DFT results

YNi4Al in Cmmm
functional: r2SCAN
computed band gap: 0.00 eV

tetragonal Ba2CaAg2 in P4/mbm
functional: r2SCAN
mean Bader charge (Ba): 1.03 e
mean Bader charge (Ca): 0.66 e
mean Bader charge (Ag): -1.36 e

tetragonal XeF2 in I4/mmm
functional: r2SCAN+rVV10
hole mass (in the ab plane): 2.7 m_e
hole mass (along c): 1.4 m_e

orthorhombic PdAu3Bi4 in Pmm2
functional: r2SCAN
permittivity at 633 nm (ε1): -16
permittivity at 633 nm (ε2): 22

monoclinic KTi2Se4 in P2/m
functional: HSE06
computed band gap: 0.44 eV

Cs4OIBr in P21/m
functional: r2SCAN+rVV10
mean Bader basin volume (Cs): 41.7 Å³
mean Bader basin volume (O): 21.3 Å³
mean Bader basin volume (I): 63.5 Å³
mean Bader basin volume (Br): 45.7 Å³

L1₂-ordered Pt3Ag
functional: r2SCAN
field gradient Vzz (Ag): 0.00 ×10²¹ V/m²

rhombohedral Ta2V3Si in R-3m
functional: r2SCAN
colour CIELAB (L*): 81
colour CIELAB (a*): -3
colour CIELAB (b*): 3
colour CIELAB (C*): 5